Calculated properties

clean (111) surface of palladium, surface Pd atom (bonded to 9 Pd, and to Ru of the adsorbate; 0.1 Å above the adsorbate-free surface's top heavy atom; one of 2 alike) beside intact adsorbed Ru(EtCp)2, coverage = 0.95/nm2 by r2SCAN ΔSCF on r2SCAN+rVV10 geometries (remark: its lab check passed, but had no case like this; partly dissociated, with a bond stretched by over 18%) -> Pd 3d5/2 core-level binding energy relative to E_F (calibrated against one experimental peak) 335.14 eV, Pd 3d5/2 relative binding energy (substrate line set to zero) 0.05 eV, ΔBE_initial(Pd 3d5/2) vs. substrate peak -0.17 eV, ΔBE_final(Pd 3d5/2) vs. substrate peak 0.22 eV